Pd5AuIn3 (space group P63/mcm) by AM05 -> density of states N(E) averaged over approximately EF ± 0.4 eV 0.362 states/eV per atom